Computed values

DFT (PBEsol) gives Sn4Pa in P4/mmm a calculated band gap of 0.00 eV.
r2SCAN meta-GGA gives calcite-type ScBO3 in R-3c a calculated band gap of 4.81 eV.
r2SCAN meta-GGA predicts that sodalite-type Al6Ca4O13 has a calculated band gap of 4.51 eV.
HSE06+D3 predicts that Cu2SbI2 in R3m has a calculated band gap of 1.65 eV.